Within HSE, trigonal CsRb3IrCuC4 (space group P3m1) is found to have a calculated smallest valence-to-conduction band gap at the same k-point of 1.324 eV.
TiVO4 (space group Cmmm) was studied in LDA, where its maximum site-projected spin moment equals 0.878 μB.